Calculated properties

With DFT (PBEsol), we obtain for the ordered PbSnSe0.5Te1.5 (10-10) surface in R-3m, rhombohedral (6.4 Å thick film) a surface energy of 0.40 J/m².
With DFT (PBEsol), we obtain for the MnCr2TaO8 (100) surface in Cmmm, orthorhombic (9.5 Å thick film) (remark: not the ground state) a surface energy of 0.96 J/m².
With MS-PBEl, we obtain for the CaHgBr2 (11-20) surface in R-3m, rhombohedral (10.4 Å thick film) (remark: doubtful: it includes the strain energy of another functional's geometry) a surface energy of 0.20 J/m².
Calculations on the NiSbAs (110) surface in Pmn21, orthorhombic (8.9 Å thick film) with WC (remark: doubtful: it includes the strain energy of another functional's geometry) yield a surface energy of 0.71 J/m².